Task: estimate the HISS result for the Vac_Si–Vac_N center in β-trisilicon tetranitride (on the N site with 3 Si neighbours at a mean 1.74 Å, net spin 0 μB at charge -1 and 1 μB at charge -2, in a metastable form at charge -2) (remark: a lower electronic state was found; one charge is never the lowest (negative U); one vibration describes it poorly; such barriers missed their lab check, and real ones can be far lower).
Answer: classical electron capture barrier at charge -1 from the configuration coordinate diagram 0.01 eV, Marcus-theory energy barrier to electron capture, initial charge -1 0.01 eV, classical hole capture barrier at charge -2 from the configuration coordinate diagram 0.01 eV and non-radiative hole-capture barrier by Marcus theory, starting from charge state -2 0.00 eV

Q: What does CCSD(T)//ωB97X-D3(BJ) give for the dissociative attachment process e + LaCl3(OH2) → Cl + LaCl2(OH2)⁻ in the gas phase (remark: not checked against measurements)?
A: The thermochemical threshold at 0 K is 4.32 eV.

Q: What does hybrid DFT (HSE06) give for P_Se in free-standing monolayer penta-PdSe2 (remark: a hybrid suits the metal reservoir poorly; a lower bound, as the guest's own compounds aren't counted; not checked against measurements)?
A: The neutral formation energy, Se-rich, with P from black P is 0.69 eV and the neutral formation energy, Pd-rich, with P from black P is 0.04 eV.

Task: estimate the HSE06 on r²SCAN geometries result for a Zn atom (bonded to 4 O; 3.82 Å from the defect) at interstitial H (charge -1; as H on metal; nearest metals In at 1.8 Å, In at 2.3 Å, In at 2.4 Å, Zn at 2.7 Å and In at 3.4 Å) in amorphous In-Ga-Zn oxide (In:Ga:Zn = 5:1:3) (remark: such values missed their lab check; a learned potential made the glass; usually not the lowest form at this charge; includes a lasting rearrangement of the glass).
Answer: nuclear quadrupole coupling constant C_Q of ⁶⁷Zn 18.4 MHz

Task: estimate the ωB97M-V//ωB97X-D3(BJ) result for the gas-phase dissociative ionization e⁻ + SiCpMe3 → SiMe3⁺ + Cp + 2 e⁻ (remark: not checked against measurements).
Answer: thermochemical threshold at 0 K 9.35 eV

Task: estimate the RPBE ΔSCF on r²SCAN+rVV10 geometries result for a C atom (bonded to H, 2 C and Ru; one of 4 alike) of intact adsorbed tricarbonyl(1,3-cyclohexadiene)ruthenium on Ru(0001) slab with an ordered (2×2) overlayer of O adatoms in threefold hcp positions (¼ monolayer) (coverage 0.99 per nm²) (remark: not checked against measurements).
Answer: core-level C 1s binding-energy shift (relative to C bonded to H, 2 C and Ru in gaseous Ru(chd)(CO)3, 1.43, 1.51 and 2.22 Å from its heavy neighbours, after adding the adsorbate-free surface's work function) -1.06 eV

Task: estimate the ωB97M-V/SMD//B3LYP-D4 result for the transition state in the aqueous cleavage of the Zr-O bond of Zr(OH)3-OZr(OH)3 (a cluster model of ZrO2) by water (helped by NH3) (3 further explicit waters, etchant at 1 mol/L, hydrolysis; at this point: Zr-O breaks).
Answer: WBI of the Zr–O bond to the leaving group 0.06, intrinsic atomic orbital partial charge on the central zirconium atom 1.77 e and IAO atomic charge on the departing O atom -0.88 e

Task: estimate the PBEsol ΔSCF on r²SCAN geometries result for the Vac_Ge–As_Ge center in rutile germanium(IV) oxide (#136) (charge -3, atom: O with 2 Ge at 1.75 to 1.76 Å, 2.0 Å from the defect) (remark: such values missed their lab check).
Answer: O 1s core-electron binding energy shift (ΔCEBE) relative to the pristine lattice -2.53 eV

Q: What does HSE06+rVV10 on r²SCAN+rVV10 geometries give for one Rh atom on free-standing single-layer h-BN with one missing B atom, under 6% biaxial tensile strain (remark: not checked against measurements; leaving the opening costs more)?
A: The permeation barrier across the sheet, referenced to the landing site is 1.17 eV.

Q: What does DFT (r2SCAN) give for interstitial hydrogen in amorphous indium tin zinc oxide (In:Sn:Zn = 3:1:2) (charge +1, as a hydroxyl whose O is bonded to In at 2.16 Å, In at 2.36 Å, with the next O 2.09 Å from H) (remark: a learned potential made the glass; this method's wavenumbers just missed their lab check)?
A: The harmonic O-H stretching frequency is 3538 cm^-1, the interatomic distance of the O–H bond is 0.978 Å and the QTAIM charge of H is 0.60 e.

Q: What does PBEsol on rescaled r²SCAN geometries give for Cl migration by the interstitial mechanism in AuAl2 (Fm-3m) (remark: not checked against measurements; the barrier differs much at the rougher settings that chose the path; reaching this path from the most stable site may cost more)?
A: The migration barrier for 3D diffusion without ZPE correction is 0.22 eV and the activation energy for three-dimensional migration including r2SCAN zero-point energy is 0.23 eV.

Q: What does hybrid DFT (HSE06) give for the point defect Ga_Ge in diamond-cubic germanium (#227) (with the pure elements as reservoirs) (remark: an unsure finite-size correction; not checked against measurements)?
A: The formation energy with the Fermi level at midgap is -0.10 eV, the defect charge state q (E_F at midgap) is -1 e and the formation energy at the VBM for charge state -1 is 0.28 eV.